rMS-RPBEl predicts that Ag8Au2Sn2BiSb3 in Fmm2 (remark: doubtful: it includes the strain energy of another functional's geometry) has a mixing enthalpy with respect to P-4m2 Ag₄AuSnSb₂ and P-4m2 Ag₄AuSnBi₂ of 0.683 meV/atom.